germanium (100)-(2×1) surface whose dimers each carry one OH and one H, with OH always on the same side of the row, etch step (*Ge)2(*GeH)Ge(OH) + HCl(g) → (*Ge)2(*GeH)GeCl + H2O(g) (HCl replacing OH), at the Ge that starts bonded to O at 1.80, Ge at 2.44, Ge at 2.45 and Ge at 2.52 Å, whose 1.80 Å bond breaks, 1.28 nm² cell; HSE06-D3(BJ)//r2SCAN+rVV10 (remark: its k-points omit Γ, so the gap may be too wide; the saddle covers only a later part of the step); calculated gap of the thin slab with its surface states (at the transition state) 1.64 eV
a-SiO2 with 4.1 Si-CH3 groups/nm², etch step (*O)3Si(CH3) + HF(g) → (*O)3SiF + CH4(g) (HF replacing CH3), at the Si that starts bonded to O at 1.61, O at 1.64, O at 1.66 and C at 1.84 Å, whose 1.84 Å bond breaks, 1.45 nm² cell; r2SCAN+rVV10 (remark: may include the release of crowding strain; one patch of a glass that a learned potential made; one site of one small amorphous model); calculated gap of the thin slab with its surface states (after the step, with any gaseous product gone) 6.00 eV
β-Si3N4(0001) surface with 6.0 NH2 groups and 6.0 NH groups per nm², etch step (*N)2(*NH)SiF + H2O(g) → (*N)2SiF(OH)···*NH2 (H2O adding across the Si-N back bond (to *NH); biaxially strained by -4%), 1.38 nm² cell; HSE06-D3(BJ)//r2SCAN+rVV10; calculated gap of the thin slab with its surface states (before the step) 4.19 eV; highest occupied level of the slab (before the step, relative to vacuum) -4.89 eV; lowest unoccupied level of the slab (before the step, relative to vacuum) -0.70 eV; calculated gap of the thin slab with its surface states (at the transition state) 4.19 eV; calculated gap of the thin slab with its surface states (with the products adsorbed) 4.13 eV
(100) surface of Si0.5Ge0.5 in the 2×1 reconstruction with one H at each end of every dimer, etch step (*Si)2(*SiH)Ge(OH) + H2O(g) → (*Si)2Ge(OH)2 + *SiH2 (H2O breaking the Ge-Si dimer bond), at the Ge that starts bonded to O at 1.81, Si at 2.40, Si at 2.42 and Si at 2.46 Å, whose 2.46 Å bond breaks, 1.22 nm² cell; r2SCAN+rVV10 (remark: its k-points omit Γ, so the gap may be too wide; one random arrangement of the alloy); calculated gap of the thin slab with its surface states (before the step) 1.66 eV; calculated gap of the thin slab with its surface states (at the transition state) 1.62 eV; calculated gap of the thin slab with its surface states (with the products adsorbed) 1.70 eV
silicon (111) surface with one Si–H bond per top-layer atom, reaction Si-H* + Si2Cl6 → Si-Si(SiCl3)Cl2* + HCl (ligand exchange on a hydrogen-ended surface; SiCl3 = trichlorosilyl), 1.15 nm² cell; r2SCAN+rVV10 (remark: its k-points omit Γ, so the gap may be too wide); calculated gap of the thin slab with its surface states (before the step) 1.43 eV; calculated gap of the thin slab with its surface states (at the transition state) 1.41 eV; calculated gap of the thin slab with its surface states (after the step, with any gaseous product gone) 1.42 eV
bare (100) surface of MgO, etch step *OH + *OH → *O + H2O(g) (H2O forming from OH and a neighbouring OH; once the site has reacted with 2 HCl), 1.41 nm² cell; r2SCAN+rVV10 (remark: the saddle covers only a later part of the step); calculated gap of the thin slab with its surface states (at the transition state) 3.40 eV
InP(110) (clean surface), reaction Ga (adatom) + In (top layer) → Ga (top layer) + In (adatom) (incorporation of an adatom), 1.47 nm² cell; HSE06-D3(BJ)//r2SCAN+rVV10 (remark: its k-points omit Γ, so the gap may be too wide); calculated gap of the thin slab with its surface states (with Ga as an adatom) 0.88 eV; highest occupied level of the slab (with Ga as an adatom, relative to vacuum) -4.46 eV; lowest unoccupied level of the slab (with Ga as an adatom, relative to vacuum) -3.58 eV; calculated gap of the thin slab with its surface states (with Ga in the top layer, and the In atom that it displaced as an adatom nearby) 0.93 eV; highest occupied level of the slab (with Ga in the top layer, and the In atom that it displaced as an adatom nearby, relative to vacuum) -4.43 eV; lowest unoccupied level of the slab (with Ga in the top layer, and the In atom that it displaced as an adatom nearby, relative to vacuum) -3.50 eV
hydroxylated monoclinic HfO2(001), with 7.6 bridging OH per nm², reaction O-H* + AlMe2(OiPr) → O-AlMe(OiPr)* + CH4 (first ligand exchange), 1.06 nm² cell; r2SCAN+rVV10; calculated gap of the thin slab with its surface states (before the step) 4.80 eV; calculated gap of the thin slab with its surface states (at the transition state) 4.60 eV; calculated gap of the thin slab with its surface states (after the step, with any gaseous product gone) 4.48 eV
fluorinated bixbyite Y2O3(111), with 3.1 bridging F per nm², etch step HF(g) → F (on 3 Y) + H (on 1 O) (HF splitting its H-F bond, starting over Y and O), 1.94 nm² cell; HSE06-D3(BJ)//r2SCAN+rVV10; calculated gap of the thin slab with its surface states (before the step) 5.15 eV; highest occupied level of the slab (before the step, relative to vacuum) -6.79 eV; lowest unoccupied level of the slab (before the step, relative to vacuum) -1.63 eV; calculated gap of the thin slab with its surface states (with the products adsorbed) 5.19 eV
bare α-Al2O3(0001), etch step (*Br)2(*O)3AlBr → the surface without it + AlBr3(g) (AlBr3 leaving; once the site has reacted with 3 HBr), 1.37 nm² cell; HSE06-D3(BJ)//r2SCAN+rVV10 (remark: other bonds change too); calculated gap of the thin slab with its surface states (after the step, with any gaseous product gone) 5.03 eV; highest occupied level of the slab (after the step, with any gaseous product gone, relative to vacuum) -6.59 eV; lowest unoccupied level of the slab (after the step, with any gaseous product gone, relative to vacuum) -1.57 eV
GaN(10-10) with coadsorbed OH (one on each surface Ga) and H (one on each surface N), etch step *Ga + *OH + HCl(g) → *Ga-Cl + H2O(g) (HCl turning OH into H2O), 0.99 nm² cell; HSE06-D3(BJ)//r2SCAN+rVV10 (remark: the saddle covers only a later part of the step); calculated gap of the thin slab with its surface states (at the transition state) 3.82 eV
4H-SiC(0001) slab whose top-layer Si atoms are each capped with a single H, etch step (*C)3SiH + F(g) → (*C)3Si• + HF(g) (F• taking H), 0.98 nm² cell; HSE06-D3(BJ)//r2SCAN+rVV10 (remark: on the hexagonally stacked one of this polytype's two terraces); calculated gap of the thin slab with its surface states (before the step) 3.44 eV; highest occupied level of the slab (before the step, relative to vacuum) -6.51 eV; lowest unoccupied level of the slab (before the step, relative to vacuum) -3.07 eV; calculated gap of the thin slab with its surface states (after the step, with any gaseous product gone) 2.21 eV; highest occupied level of the slab (after the step, with any gaseous product gone, relative to vacuum) -5.63 eV; lowest unoccupied level of the slab (after the step, with any gaseous product gone, relative to vacuum) -3.43 eV